| compound | space group | case | method | remark | result |
|---|---|---|---|---|---|
| Ag6AuPd | P-6m2 | Cu(Au) center, on 1 of 6 sublattice sites | DFT (PBEsol) | - | density of electronic states g(E) within roughly 0.4 eV on either side of the Fermi level 0.272 states/eV per atom |
| Pt9NbZr2 | P4/mmm | C(i)^{0} center, 24 atoms per supercell | DFT (PBEsol) | doubtful: the average over energy may be far from the value at the Fermi level itself, and can even change the other way | density of electronic states g(E) within roughly 0.4 eV on either side of the Fermi level 0.461 states/eV per atom |
| ZrRu2PbO6 | R3 | - | DFT (PBEsol) | - | density of electronic states g(E) within roughly 0.4 eV on either side of the Fermi level 0.587 states/eV per atom; spin polarization near E_F -33.51 %; max. atomic spin moment m_s 0.637 Bohr magnetons |
| PdTe4 | P-1 | - | OFR2 | - | density of electronic states g(E) within roughly 0.4 eV on either side of the Fermi level 0.549 states/eV per atom |